DFT results

The reaction [C4H7O]* + Mo(cht)(CO)3 → [C4H7O]Mo(cht)(CO)2* + CO (Mo(cht)(CO)3 = tricarbonyl(cycloheptatriene)molybdenum) at a full inhibitor layer of butanal (bound by butanal → C4H7O* + ½ H2; 5.9 per nm²), less one molecule per cell, on clean Mo(110) (1.54 nm² cell) was studied in optB88-vdW//r²SCAN+rVV10 (remark: not checked against measurements; a spectator ligand has slipped on or left its metal), where its reaction energy (from the separated reactants to the adsorbed products) equals 0.99 eV and its reaction energy (from the separated reactants to the separated products) equals 1.21 eV.